MnPd7Ge2 (I4/mmm, No. 139), (100) surface | r²SCAN | work function: 4.63 eV
ThIr2Si2 (P4/nmm, No. 129), (112) surface | r²SCAN | work function: 4.06 eV
LaPd2Cu (Pnma, No. 62), (101) surface | r²SCAN | work function: 2.63 eV
LiMg2Ag2 (Cmcm), (110) surface | r²SCAN | work function: 3.25 eV
YZrRu2 (P4/mmm, No. 123), (210) surface | r²SCAN | work function: 3.50 eV
CaMgAl3 (I-4m2, No. 119), (110) surface | r²SCAN | work function: 3.91 eV
Zr2Te (P63/mmc), (10-10) surface | r²SCAN | work function: 4.10 eV
Hf5OsSb2 (I4/mcm, No. 140), (100) surface | r²SCAN | work function: 4.06 eV
thorium digermanide (ThGe2) (Cmmm, No. 65), (131) surface | r2SCAN+rVV10 | work function: 3.72 eV
L10 CoPt (P4/mmm), (101) surface | r²SCAN | work function: 5.06 eV
HfZnAl (Imma, No. 74), (211) surface | GGA-PBEsol | work function: 4.08 eV
Mg2IrGa3 (P63/mmc, No. 194), (10-10) surface | r²SCAN | work function: 3.84 eV
CaAcIn (P63/mmc, No. 194), (10-10) surface | GGA-PBEsol | work function: 3.11 eV
B2 CaCd (Pm-3m, No. 221), (110) surface | r2SCAN+rVV10 | work function: 3.26 eV
HfCuSi2 (P4/nmm, No. 129), (112) surface | r2SCAN+rVV10 | work function: 4.54 eV
Zr3Si2 (P4/mbm, No. 127), (210) surface | r²SCAN | work function: 3.73 eV